Computed values

When NaMg2In2Cl7 in C2/m is calculated with r²SCAN+rVV10 shifted to the HSE06 gap, the n at 589 nm along the indicatrix axis 33° from the crystallographic c axis is 1.93, the refractive index along the b axis at 589 nm is 1.93 and the refractive index at 589 nm for light polarized at 22° to a is 1.95.

When monoclinic CsCuH2F8 in C2/m is calculated with r2SCAN meta-GGA, the electron effective mass is 11.00 mₑ.

When Au4InSb in Cm is calculated with r2SCAN meta-GGA, the principal component of the electric field gradient at the indium site is 6.95 ×10²¹ V/m², the ηQ(In) is 0.66, the magnitude of e²qQ/h at the In site is 130 MHz, the In NQR frequency ν_NQR (highest line) is 20.8 MHz, the principal component of the electric field gradient at the antimony site is -8.62 ×10²¹ V/m² and the ηQ(Sb) is 0.68.

When orthorhombic MgHf5Ir6 in Immm is calculated with r2SCAN meta-GGA, the volume is 17.0 Å^3/atom.

Experimentally, Ag2Se (P212121) has a cohesive energy of 2.91 eV per atom (heats of formation) and a density of 8 g/cm³. We ran r2SCAN meta-GGA on Ag2Se in Cmcm and found that its formation energy relative to the convex hull is 18 meV per atom, its cohesive energy per atom is 2.87 eV per atom and its ρ is 7.12 g/cc.

When Ni6Ge2Sb in P-62m is calculated with r2SCAN meta-GGA, the Re εr at 633 nm wavelength is -4.9 and the optical dielectric constant (imaginary part, 633 nm) is 17.

We ran r2SCAN meta-GGA on trigonal CaMn2As2 in P-3m1 and found that its θCW is -1800 K.

We ran r²SCAN+rVV10 on orthorhombic Y4BTe3 in Cmmm (remark: metallic, and in good metals electrons carry most of the heat) and found that its Pugh ratio (K/G) is 1.58, its longitudinal acoustic velocity is 4.66 km s⁻¹, its transverse wave speed cT is 2.73 km s⁻¹, its mean sound speed is 3.03 km s⁻¹, its Debye temp. is 301 K and its lower limit of lattice thermal conductivity is 0.63 W/(m K).

We ran r2SCAN meta-GGA on Y2RhIrZn in Imm2 and found that its wavelength of the dip in reflectivity is 490 nm and its minimum reflectance of the dip is 44 %.

We ran r²SCAN+U on tetragonal Mn2ZrF8 in I-4 and found that its minimum zirconium–fluorine bond distance d_min is 2.02 angstrom and its minimum manganese–fluorine bond distance d_min is 2.06 angstrom.

When rhombohedral Tl3CrSb3S8 in R-3m is calculated with r²SCAN+rVV10, the magnitude of ms(Cr) with SOC is 2.65 Bohr magnetons and the total spin moment M_spin with spin–orbit coupling (SOC) is 2.01 μB per formula unit.

We ran r2SCAN meta-GGA on monoclinic Mg6Ir3Zn in C2/m and found that its Re εr at 633 nm wavelength is 0.12 and its optical dielectric constant (imaginary part, 633 nm) is 15.